Computed values

Compound  Method  Remark  log10 of the rate constant of the forward reaction in s⁻¹ at 200 °C  log10 of the rate constant of the forward reaction in s⁻¹ at 300 °C  log10 of the rate constant of the forward reaction in s⁻¹ at 400 °C  300 °C reverse rate constant per site at unit coverages, log10(k/s⁻¹)  log10 of the probability of reaction per surface impingement from the gas at 300 °C
reaction Ru(EtCp)2* → Ru(cyclo[C(CH2CH2)CHCHCHCH])(EtCp)* + H* on Ru(10-11)  harmonic transition-state theory on optB88-vdW//rev-vdW-DF2  the same calculation in rev-vdW-DF2 missed its lab check on barriers  4.6  5.9  6.9  -15.2  0.0